First-principles data

With GFN1-xTB (tight binding), we obtain for ordered Sn0.125Si0.875 (I-42m) ((001) plane strained biaxially by -2%) a theoretical E_gap of 0.0 eV.